DFT results

Compound & Symmetry & System & Theory & E_vac − EF [eV] \\
\hline
MoSiB & Cmcm & (010) surface & PBE & 4.45 \\
orthorhombic AcTlSi(105) surface & No. 74 & - & r2SCAN & 3.59 \\